DFT results

## CdI2-type hafnium disulfide, -1% axial strain in the [0001] direction
r²SCAN+D3(BJ) results
conduction-band effective mass: 0.62 m_0

## KMg4Sb3 in R-3m
HSE06 results
conduction-band effective mass: 0.29 m_0

## α-cristobalite GeO2 in P41212
PBEsol+D3(BJ) results
conduction-band effective mass: 0.41 m_0

## Rh2I5Br in Cm
rVV10 results
conduction-band effective mass: 0.80 m_0